Calculated properties

Se1 Te3 Y1 (P4/nmm) / r²SCAN / unscreened plasma frequency along a 8.52 eV / plasma frequency for light polarized along b 8.52 eV / plasma frequency ωp along c 0.48 eV / mean in-plane plasma energy ħω_p from r²SCAN 8.52 eV
potassium thallium tin oxide KTlSn2O6 (Fm-3m) / r2SCAN+rVV10 / unscreened plasma frequency along a 2.87 eV / plasma frequency for light polarized along b 2.87 eV / plasma frequency ωp along c 2.87 eV / free-carrier plasma frequency along the direction where it is highest 2.87 eV
Ag-Sn compound Ag4Sn (R-3m) / r2SCAN+rVV10 / unscreened plasma frequency along a 8.39 eV / plasma frequency for light polarized along b 8.39 eV / plasma frequency ωp along c 7.56 eV / free-carrier plasma frequency along the direction where it is highest 8.39 eV
S2 Sc4 Se3 (C2/m) / r2SCAN+rVV10 / unscreened plasma frequency along a 3.32 eV / plasma frequency for light polarized along b 4.17 eV / plasma frequency ωp along c 3.10 eV / free-carrier plasma frequency along the direction where it is highest 4.17 eV
Ba4 Bi2 Cd2 O12 (Amm2) / r2SCAN+rVV10 / unscreened plasma frequency along a 0.81 eV / plasma frequency for light polarized along b 0.94 eV / plasma frequency ωp along c 0.97 eV / free-carrier plasma frequency along the direction where it is highest 0.97 eV
Au-Hg-Zn compound Au2HgZn2 (I4/mmm) / r2SCAN+rVV10 / unscreened plasma frequency along a 9.07 eV / plasma frequency for light polarized along b 9.07 eV / plasma frequency ωp along c 7.22 eV / free-carrier plasma frequency along the direction where it is highest 9.07 eV
titanium tungsten oxide TiWO4 (P2_1/c) / r2SCAN+rVV10 / unscreened plasma frequency along a 1.06 eV / plasma frequency for light polarized along b 1.54 eV / plasma frequency ωp along c 1.65 eV / free-carrier plasma frequency along the direction where it is highest 1.67 eV
Sc3Se4 (Pm-3m) / r2SCAN+rVV10 / unscreened plasma frequency along a 3.52 eV / plasma frequency for light polarized along b 3.52 eV / plasma frequency ωp along c 3.52 eV / free-carrier plasma frequency along the direction where it is highest 3.52 eV